Simulation summary

F-43m SiGe containing 3.7×10²⁰ cm⁻³ of C_Ge defects (1.56% of Ge sites), long-range-ordered alloy, regularly spaced neutral dopants, constrained to the pristine r2SCAN cell, no SO coupling; LAK on r2SCAN geometries (remark: not checked against measurements); conduction-band velocity normalised to the undoped value, after correction for supercell folding, at the energy to which one electron per dopant would fill the band 0.95; unfolded CB spectral weight at E_F assuming 1 e⁻ per dopant 78 %; C character of the CB (at E_F for 1 e⁻ per dopant) 3.4 %; conduction-band character from the original atom on the dopant site before substitution, at the one-electron-per-dopant Fermi level 0.8 %